## In0.375Al0.375Ga0.25P0.9375Sb0.0625/Ge on Ge(110)
HSE06 + spin-orbit coupling results
ΔE_v (In0.375Al0.375Ga0.25P0.9375Sb0.0625 relative to Ge): -1.034 eV
calculated energy gap of In0.375Al0.375Ga0.25P0.9375Sb0.0625: 2.004 eV
calculated energy gap of Ge: 0.716 eV